periodic (111) heterostructure of alternating SrTiO3 and SrSnO3 perovskite layers, 2 and 2 cation planes in turn, stress-free, space group Pc, pseudocubic axes a ≤ b ≤ c
functional: PBEsol on r2SCAN+rVV10 geometries
remark: this method missed its lab check
ε_∞ along a: 5.09
ion-clamped dielectric constant along b: 5.12
c-axis electronic dielectric constant: 5.12

InGaZnO4 (indium gallium zinc oxide) in P2/m, #10, O–O defect pair (O_i–O_i), Ga and Zn ordered in rows, charge -2, on the O site with 2 Ga at 1.89 to 1.90 Å and 2 Zn at 1.99 to 2.34 Å, atom: Ga with 6 O at 1.85 to 2.25 Å, 1.9 Å from the defect
functional: HSE06 ΔSCF on r2SCAN geometries
remark: such values missed their lab check, which had only other elements
Ga 2p core-electron binding energy shift (ΔCEBE) relative to the pristine lattice: -1.39 eV

atomic H/NiO(100), clean surface, 0.73/nm² coverage
functional: rev-vdW-DF2//r2SCAN+rVV10
remark: not checked against measurements; no Hubbard U
adsorption energy E_ads (negative = exothermic): -2.02 eV
adsorption energy with respect to 1/2 H2(g): 0.41 eV

three-coordinated Si dangling-bond site (all three neighbours Si) near the interface of HfO2/SiO2 on a Si(001) substrate, 0.4 Å into the Si from interface 1, the upper (001) face of Si against SiO2, total charge +1, reaction: Si-H + H on an anion → bare Si + H2
functional: r²SCAN
remark: one path at one site in one model; the reactants have a lower arrangement; the products have a lower arrangement; the same calculation in HSE06 missed its lab check
energy difference between final and initial states, E_f − E_i: 0.17 eV

HfO2 (hafnium dioxide) in Pca2_1, #29, Ti replacing Hf, spin-polarized, total moment 1 μB at charge state -1 and 2 μB at charge state -2
functional: HISS
remark: such barriers missed their lab check, and real ones can be far lower
classical barrier for electron capture at charge state -1 (configuration-coordinate diagram): 0.01 eV
Marcus activation energy for electron capture by the defect in charge state -1: 0.01 eV

a fault with a vector of about [0.67 -0.33 0.16], which began as the Al-rich antiphase boundary on (1 1 1) with displacement vector 1/2[1 -1 1] in CsCl-type IrAl
functional: r²SCAN
remark: it slid to another displacement vector as it relaxed
radius of the largest sphere containing no nuclei: 2.11 Å

ZnEt2 adsorbed on bare β-Si3N4(0001), coverage 0.67 per nm², intact
functional: ωB97M-V//r2SCAN+rVV10
remark: not checked against measurements; the surface is metastable, as it has a lower form; at best metastable, as a reacted form is lower in r2SCAN+rVV10
adsorption energy E_ads (negative = exothermic): -0.67 eV

Fe–Tc pair (neutral atoms, isolated), spin-polarized (unrestricted), lowest state found
functional: scalar-relativistic ωB97M-V
remark: unlike r2SCAN's
N↑ − N↓ at 1.3 Å separation: 1
N↑ − N↓ at 1.6 Å separation: 1
N↑ − N↓ at 1.8 Å separation: 1

polar orthorhombic (Pca21) Hf0.5Zr0.5O2 with Ti on 6.25% of the cation sites, clamped to the polar phase's (001) plane at -3% biaxial strain, in its own lowest orientation, one quasi-random Hf15Zr15Ti2O64 cell
functional: HSE06 on r2SCAN+rVV10 geometries
remark: not checked against measurements
energy relative to the polar orthorhombic Pca2_1 film: -64.7 meV per formula unit

short-circuited Ru(0001)/Hf0.5Zr0.5O2(111)/Ru(0001) capacitor with a polar Pca2_1 film, 6 cation planes thick, ordered alloy, hcp Ru strained to fit the film, abrupt single-domain model, polarization counted from cubic fluorite, with 1 O added for each outermost cation at its top interface, at the bottom electrode
functional: RPBE on r2SCAN+rVV10 geometries
remark: the same calculation in r2SCAN+rVV10 missed its lab check; includes any change in the interface's bonding
change in electron barrier height on polarisation reversal (pointing away from the electrode minus towards it): -0.15 eV

Σ43 (335)[1-10] symmetric tilt grain boundary in fcc Cu
functional: r²SCAN
remark: not checked against measurements; the work of separation may be too high; may not be converged; may depend on the cell's size
interfacial work of separation: 2.85 J m-2

non-crystalline SiO2 with 4.1 surface OH groups per square nanometer, benzaldehyde adsorbed, 1.45 nm² slab cell, gas phase at 10 Pa
functional: transition-state theory on ωB97M-V//r2SCAN+rVV10
remark: not checked against measurements; one patch of a glass that a learned potential made; the slab has a lower form
log10 θ_eq of the intact molecule at 250 °C, neglecting reactions: -2.6

SiH2(NEt2)2 adsorbed on a free monolayer of MoS2, with one top S in 16 missing, molecular adsorbate, areal density 0.72 nm⁻²
functional: RPBE-D3//r2SCAN+rVV10
remark: not checked against measurements; the gap nearly closes, so it's sensitive to the cell and method
adsorption energy E_ads (negative = exothermic): -0.83 eV

Si(100)-(2×1) with one H on each dimer atom and adsorbed SF6, molecular adsorbate, areal density 0.85 nm⁻²
functional: HSE06-D3//r2SCAN+rVV10
remark: not checked against measurements; at best metastable, as a reacted form is lower in r2SCAN+rVV10
adsorption energy E_ads (negative = exothermic): -0.23 eV

anatase TiO2(001) with 4.7 terminal OH nm⁻², after Br substitution of 1.6 OH nm⁻², 1.28 nm² supercell
functional: HSE06//r2SCAN+rVV10
remark: a rebuilt layer, which a real surface needn't reach
modification-induced vacuum level shift, measured against the potential deep inside the slab: 0.21 eV

bare TiN(100), reaction BH3 → BH2* + H* (dissociative adsorption), 1.16 nm² cell
functional: rev-vdW-DF2//r2SCAN+rVV10
remark: not checked against measurements
precursor-state adsorption energy before reaction (negative = bound): -2.35 eV
reaction energy from separated reactants to product: -1.17 eV

α-aluminium oxide, Se replacing O
functional: HSE06
remark: this charge state isn't settled
nearest-neighbour Se–Al distance, charge state 0: 2.15 Å
off-center displacement of Se (charge state 0): 0.15 Å

Si-N bond breaking in silicon nitride (modeled by the cluster SiF3-N(SiH3)2) by an aqueous HF/HOAc etchant, associative mechanism, 3 additional explicit waters, preformed etchant complex at 1 mol/L
functional: r2SCAN-D4/SMD//B3LYP-D4
remark: this method missed its lab check; ωB97M-V's Si-N barriers are far below those from measured etch rates
ΔG‡ at 25 °C (maximum rise in G from the reactants or any prior on- or off-path minimum): 34.9 kJ/mol
base-10 logarithm of the per-bond Eyring rate in s⁻¹ at 25 °C and a pre-associated etchant concentration of 1 mol L⁻¹: 6.7

SiF* + * → F* + Si* on Ir(211), with * a surface site
functional: harmonic transition-state theory on rev-vdW-DF2
remark: this method missed its lab check on barriers
200 °C forward rate constant, log10(k/s⁻¹): -7.1
300 °C forward rate constant, log10(k/s⁻¹): -3.6
400 °C forward rate constant, log10(k/s⁻¹): -1.1
log10 k_b (s⁻¹ per site, unit coverages) at 300 °C: 6.7

regular C-C bond with added O near the interface of SiO2 on the polar faces of 4H-SiC (model 4), 1.1 Å deep in 4H-SiC, interface 1, Si-face (0001) 4H-SiC/SiO2
functional: TASK
remark: one site in one model; a metastable level in HSE06; the passivant doesn't stay bonded at the defect; the defect moves or rebonds away from this site; includes a wider rearrangement of the stack; the same calculation in HSE06 missed its lab check
trap energy E_T − E_V for the +2/+1 transition, with E_V of 4H-SiC: 0.75 eV
trap energy E_T − E_V for the +1/0 transition, with E_V of 4H-SiC: 0.32 eV

wet-chemical Si-H bond oxidation by aqueous H2O2 in a Si(SiH3)(OH)2-H cluster representing silicon, explicit solvation by 3 extra waters, 1 molar etchant, oxidation in more than one elementary step
functional: LC-ωPBE-D3(BJ)/SMD//B3LYP-D4
remark: this method missed its lab check; in ωB97M-V/SMD it lies below a neighboring minimum, so is no barrier from that side
Gibbs free energy difference ΔG at 25 °C of transition state 1 (Si-O formation accompanied by H transfer) with respect to the sum of the isolated reactants: 68.4 kJ/mol

RuAl (ruthenium monoaluminide) in Pm-3m, #221, free-standing (110) nanofilm (thickness 0.63 nm), slab of 3 atomic layers, ordered H adlayer (7.9 atoms/nm²) on the top surface, 300 K, transport along [1-10]
functional: PBEsol on rescaled r2SCAN geometries
remark: not checked against measurements; functionals differ widely on its moments
ballistic conductance per unit width at E − E_F = -0.2 eV: 6.72 G₀/nm
ballistic conductance per unit width at E − E_F = -0.1 eV: 6.08 G₀/nm
ballistic conductance per unit width at E − E_F = +0.1 eV: 6.15 G₀/nm
ballistic conductance per unit width at E − E_F = +0.2 eV: 5.98 G₀/nm

Mo in Im-3m, (322) surface, unreconstructed, vicinal to (211)
functional: r2SCAN+rVV10 on rescaled PBEsol geometries
remark: not checked against measurements
work function: 4.07 eV
measured: Mo (bcc, Im-3m): work function = 4.6 eV

TiSi2 (titanium disilicide) in Cmcm, #63, neutral missing Si atom, energetically preferred site on the Si sublattice, atom removed to a reservoir of elemental silicon
functional: r²SCAN
remark: not checked against measurements
energy of formation: 0.69 eV